Computed values

SrCu5As2 (Immm) | r²SCAN | unsigned quadrupole coupling constant (QCC) of As 8.62 MHz | maximum arsenic nuclear quadrupole resonance (NQR) frequency 4.34 MHz